With HSE, we obtain for interstitial-type H defect near the boundary of non-crystalline Al2O3 on non-crystalline SiO2 (3.5 Å deep in the amorphous SiO2 measured from interface #2, number of bonds: 1 to O for charge +1 e, 2 to Al for charge -1 e) (remark: one site in one model; shallow levels aren't counted; its depth differs with its charge) a stable charge with the Fermi level at the VBM of amorphous Al2O3 of 1 e and a stable charge with the Fermi level at the CBM of amorphous Al2O3 of -1 e.